formula, space group, theory, remark, result
Co₂Br₃Cl, "Pmm2, orthorhombic", r²SCAN+U+rVV10, -, energy above hull 56 meV/atom; density 4.03 g/cm³
Sr₃Au₂Sn₃, "Cmcm, orthorhombic", r2SCAN, -, colour CIELAB (L*) 76; colour CIELAB (a*) 0.00; colour CIELAB (b*) -3; colour CIELAB (C*) 3
Sc₂RhPdAl₄, "Amm2, orthorhombic", r2SCAN, -, reflectance (450 nm) 47 %; reflectance (550 nm) 52 %; reflectance (633 nm) 55 %; reflectance (650 nm) 56 %
YCu₂Zn₃, "P6/mmm, hexagonal", r2SCAN, -, nearest neighbours (Cu–Zn) 2.54 Å; nearest neighbours (Y–Cu) 2.95 Å
YRhZn, Cmcm, r2SCAN, -, bulk modulus 110 GPa
BaYAuTeSe₂, "Cmcm, orthorhombic", r²SCAN+rVV10, -, energy of formation -1.6 eV per atom
Ba2BiAlS5, Pnma, r²SCAN+rVV10, -, energy above hull 0.0 meV/atom; cohesive energy 4.58 eV/atom; density 4.62 g/cm³; formation energy with spin-orbit coupling -1.649 eV/atom
BaLaFeNbO₆, "I-4, tetragonal", r²SCAN+U shifted to the HSE06 gap, -, refractive index at 589 nm (across c) 2.32; refractive index at 589 nm (along c) 2.30
LaCo₂GeP, "I4mm, tetragonal", r2SCAN, -, permittivity at 633 nm (ε1) 2.7; permittivity at 633 nm (ε2) 13
Rb₂NaReO₄, "I-4, tetragonal", r2SCAN, -, distance to the next valence band 2.17 eV
Pd₃Au₂Zn₄, "C2/m, monoclinic", r2SCAN, "metallic, and in good metals electrons carry most of the heat", bulk over shear modulus 3.81; longitudinal sound speed 4.08 km/s; transverse sound speed 1.80 km/s; mean sound speed 2.03 km/s; Debye temperature 246 K; minimum lattice thermal conductivity 0.71 W/(m K)
CuPtSe₄, "P2/m, monoclinic", r2SCAN, -, unscreened plasma energy of free electrons 3.21 eV; least unscreened plasma energy over polarisations 2.27 eV; lowest plasmon 20.32 eV; sunlight absorbed by an opaque piece 48 %; daylight through a 10 nm film 27 %; width of hyperbolic range 0.12 eV
BaSrZn2Ga2, P-3m1, r2SCAN, -, nearest neighbours (Zn–Ga) 2.61 Å; nearest neighbours (Sr–Zn) 3.34 Å; nearest neighbours (Ba–Ga) 3.55 Å
SrCa₈, "I4/mmm, tetragonal", r2SCAN, -, mean Bader basin volume (Sr) 32.5 Å³; mean Bader basin volume (Ca) 44.2 Å³
Mg3Pd2Ga4, C2/m, r2SCAN, -, absorption of a small sphere in water (400 to 700 nm) 12 μm²/μm³; absorption of a small sphere in water (700 to 1350 nm) 4.0 μm²/μm³
Sr4HfN4, P-1, r²SCAN shifted to the HSE06 gap, -, computed onset above band gap 0.74 eV; onset of direct absorption at 10 per μm 3.01 eV; direct absorption at 589 nm 0.11 per μm; efficiency of an ideal solar cell 0.5 μm thick by direct absorption 10.5 %
V₂Pd₉Sb, "P4/mmm, tetragonal", r2SCAN, -, nearest neighbours (V–Pd) 2.72 Å; nearest neighbours (Pd–Pd) 2.73 Å; nearest neighbours (Pd–Sb) 2.78 Å
Sc4Pd7Ge6, Im-3m, r2SCAN, -, field gradient Vzz (Sc) 4.95 ×10²¹ V/m²; field gradient's asymmetry (Sc) 0.00; quadrupole coupling size (Sc) 26.3 MHz; highest NQR line (Sc) 5.64 MHz; field gradient Vzz (Ge) 4.16 ×10²¹ V/m²; field gradient's asymmetry (Ge) 0.00
In₄Bi₅, "C2/m, monoclinic", r²SCAN+rVV10, -, resistivity times mean free path along worst axis 13.5 ×10⁻¹⁶ Ω m²
cesium dimolybdate, "C2/m, monoclinic", r²SCAN+rVV10, -, hole mass (along b) 1.7 m_e; hole mass (at 2° from [10−1]) 12 m_e; hole mass (at 20° from [101]) 27 m_e
La₃CBi, "Pm-3m, cubic", r²SCAN+rVV10, -, unscreened plasma energy of free electrons 4.19 eV; lowest plasmon 7.72 eV; sunlight absorbed by an opaque piece 53 %; daylight through a 10 nm film 55 %; mean interband ε2 from 800 to 2500 nm 20
GdPd₂Au₃, "Imm2, orthorhombic", HSE06, -, computed band gap 0.0 eV
Mg₃Au₄Ga₇, "C2/m, monoclinic", r2SCAN, -, permittivity at 633 nm (ε1) -21; permittivity at 633 nm (ε2) 29
Mg5TiAu6, Immm, r2SCAN, -, energy of formation -0.6 eV per atom
Cu4PtO5, P2/m, r²SCAN+U, -, mean Bader charge (Cu) 1.08 e; mean Bader charge (Pt) 0.99 e; mean Bader charge (O) -1.06 e
Sr₂ZnO₂IBr, "I4mm, tetragonal", r²SCAN+rVV10, -, volume 21 Å³ per atom
Mn₂Co₃Si, "Cmmm, orthorhombic", r2SCAN, -, log moment slope with log volume 0.41; hydrostatic bulk modulus 210 GPa
In₇Ga₅, "Pmm2, orthorhombic", r2SCAN, -, interband ε2 (0.5 eV) 178; interband ε2 (0.75 eV) 76; interband ε2 (1 eV) 50; interband ε2 (1.25 eV) 47; interband ε2 (1.5 eV) 35; interband ε2 (2 eV) 15
K₄EuSi₃O₉, "Ama2, orthorhombic", r2SCAN, -, other spins edge below the valence band top 4.79 eV; other spins edge above the conduction band bottom 0.09 eV
VNi4Ir, C2/m, r2SCAN, -, "sizes of spin moments (with spin-orbit coupling, V) 0.25 μB; sizes of spin moments (with spin-orbit coupling, Ni) 0.15 μB; sizes of spin moments (with spin-orbit coupling, Ir) 0.17 μB; net spin moment (with spin-orbit coupling) 0.43 μB per formula unit"
MnTiTaO₆, "P4₂nm, tetragonal", r²SCAN+U, -, mean spins with what they induce (Mn) 4 μB
Cs6Au2HCl3, C2/m, r²SCAN+rVV10, -, energy of formation -1.3 eV per atom